DFT results

compound  symmetry  system  method  remark  maximum PF/τ at 300 K [×10¹⁰ W/(m K² s)]  maximum PF/τ at 600 K [×10¹⁰ W/(m K² s)]  maximum PF/τ at 900 K [×10¹⁰ W/(m K² s)]
C14H28N2O12Zn  P-1  electron transport  HSE06 + spin-orbit coupling  The electrons are so heavy that they may hop rather than move in bands, which the calculation assumes  1.1  0.63  0.43